monoclinic CuAuSe<sub>4</sub> (P2<sub>1</sub>/m, No. 11) | r²SCAN, of the electrons alone | refractive index 4.014 | birefringence 0.906
tetragonal ScCo<sub>2</sub>Si<sub>2</sub> (I4/mmm, No. 139) | DFT (LDA) | volume 13 Å³/atom
double perovskite Sr<sub>2</sub>LuBiO<sub>6</sub> | DFT-r2SCAN | net magnetic moment 0.0 μB/atom
tetragonal RbPt<sub>4</sub>Si<sub>4</sub> (I4/m, No. 87) | r²SCAN, from the optical spectrum | plasma energy of the free electrons 3.22 eV
tetragonal HfHgBi (P4/nmm, No. 129) | PBEsol with the coupling to phonons | Sommerfeld coefficient γ 3.26 mJ/(mol K²)
monoclinic Cs<sub>2</sub>SbAs<sub>2</sub> (C2/m, No. 12) | r²SCAN+rVV10 | formation energy -0.5 eV/atom
orthorhombic SrPtPb (Pnma, No. 62) | r²SCAN with the coupling to phonons | Sommerfeld coefficient γ in r2SCAN 4.22 mJ/(mol K²)
Hf2NBr2 (P-3m1) | r²SCAN+rVV10 | share of sunlight that a flat surface absorbs 54 % | plasmonic quality −ε1/ε2 at 633 nm 0.00 | reflectance at 633 nm 43 % | contrast of the reflectance between polarisations at 633 nm 18 points